| crystal | case | theory | remark | result |
|---|---|---|---|---|
| otherwise clean Ge(001)-2×1 | reaction Ga(C2H5)2* → GaC2H5* + H* + C2H4(g) (β-hydride elimination; the group's β H atom goes to a surface Ge atom that is three or more bonds from its site) at the two atoms of one dimer (Ge-Ga(C2H5)2 and Ge-H), 2.56 nm² cell | transition-state theory on HSE06-D3(BJ)//r2SCAN+rVV10 | not checked against measurements; the surface rearranged as it relaxed | log10(k/s⁻¹) at 300 °C 4.1; log10(k/s⁻¹) at 400 °C 5.3; log10(k/s⁻¹) at 500 °C 6.3 |
| hydroxylated rutile SnO2(110) (4.7 terminal OH nm⁻², 4.7 bridging OH nm⁻²) | reaction O-H* + SnH4 → O-SnH3* + H2 (first ligand exchange), 1.29 nm² cell | transition-state theory on HSE06-D3(BJ)//r2SCAN+rVV10 | r2SCAN+rVV10 missed its lab check on barriers; sensitive to the slab's thickness | log10 of the rate coefficient in s⁻¹ for crossing the barrier out of the adsorbed state at 300 °C 2.8; log10 of the rate coefficient in s⁻¹ for crossing the barrier out of the adsorbed state at 400 °C 4.1 |
| ZnF2(110) plus one ZnF2 unit | ligand transfer F* + BCl3 → Cl* + BFCl2, which hands Cl to the added Zn atom (originally bonded to 5 F), 1.65 nm² cell | transition-state theory on ωB97M-V//r2SCAN+rVV10 | r2SCAN+rVV10 missed its lab check on barriers; the products lie above the transition state | log10 of the unimolecular rate constant in s⁻¹ at 150 °C, adsorbed state to transition state 11.4; log10 of the unimolecular rate constant in s⁻¹ at 250 °C, adsorbed state to transition state 11.8; log10 of the unimolecular rate constant in s⁻¹ at 350 °C, adsorbed state to transition state 12.0 |
| α-cristobalite SiO2(101) with 4.9 single silanols per nm² | reaction O-H* + O-SiCl3* → (O)2SiCl2* + HCl (later ligand exchange; following O-H* + SiCl4 → O-SiCl3* + HCl; the grafted Si is bonded to one O of the surface), 1.63 nm² cell | transition-state theory on HSE06-D3(BJ)//r2SCAN+rVV10 | r2SCAN+rVV10 missed its lab check on barriers | log10(k/s⁻¹) at 100 °C -7.6; log10(k/s⁻¹) at 200 °C -3.5; log10(k/s⁻¹) at 300 °C -0.9; log10(k/s⁻¹) at 400 °C 0.9 |
| β-phase Si3N4(0001) at coverages of 6.0 NH2 nm⁻² and 6.0 NH nm⁻² | reaction N-SiH2(NEt2)* + NH3 + NH3 → N-SiH2(NH2)* + HNEt2 + NH3 (co-reactant's ligand exchange; following N-H* + SiH2(NEt2)2 → N-SiH2(NEt2)* + HNEt2; the grafted Si is bonded to one NH of the surface), 1.50 nm² cell | transition-state theory on HSE06-D3(BJ)//r2SCAN+rVV10 with a CCSD(T) cluster correction | r2SCAN+rVV10 missed its lab check on barriers | common logarithm of the rate coefficient in s⁻¹ for reaction from the adsorbed state at T = 100 °C -9.8; common logarithm of the rate coefficient in s⁻¹ for reaction from the adsorbed state at T = 200 °C -6.0; common logarithm of the rate coefficient in s⁻¹ for reaction from the adsorbed state at T = 300 °C -3.6; common logarithm of the rate coefficient in s⁻¹ for reaction from the adsorbed state at T = 400 °C -2.0 |
| Si0.5Ge0.5(100)-(2×1), with one H on each dimer atom | reaction Si-H* + AlCl3 → Si-AlCl2* + HCl (ligand exchange on a hydrogen-ended surface), 1.22 nm² cell | transition-state theory on ωB97M-V//r2SCAN+rVV10 with a CCSD(T) cluster correction | not checked against measurements; one random arrangement of the alloy; the products lie above the transition state | log10 of the rate coefficient in s⁻¹ for crossing the barrier out of the adsorbed state at 300 °C -1.3; log10 of the rate coefficient in s⁻¹ for crossing the barrier out of the adsorbed state at 400 °C 0.8 |
| otherwise H-covered 4H-SiC(0001) with bilayer steps | reaction CH3* + H* → CH2* + H2(g) (elimination from an adsorbed fragment; the group's H leaves with the other site's H) at two neighbouring atoms of a step's edge (C-CH3 and C-H), 2.62 nm² cell | transition-state theory on RPBE//r2SCAN+rVV10 | not checked against measurements; a lower path may exist; the saddle may be that of another motion | log10(k/s⁻¹) at 1100 °C 2.1; log10(k/s⁻¹) at 1350 °C 4.2; log10(k/s⁻¹) at 1600 °C 5.8 |
| hydroxylated β-Ga2O3(010), with 5.8 terminal OH and 5.8 bridging OH per nm² | reaction O-Sn(OMe)3* + H2O → O-Sn(OH)(OMe)2* + MeOH (co-reactant's ligand exchange; following O-H* + Sn(OMe)4 → O-Sn(OMe)3* + MeOH; the grafted Sn is bonded to two O and one OH of the surface), 1.37 nm² cell | transition-state theory on rev-vdW-DF2//r2SCAN+rVV10 | r2SCAN+rVV10 missed its lab check on barriers | log10 of the rate coefficient in s⁻¹ for crossing the barrier out of the adsorbed state at 300 °C 4.2; log10 of the rate coefficient in s⁻¹ for crossing the barrier out of the adsorbed state at 400 °C 5.3 |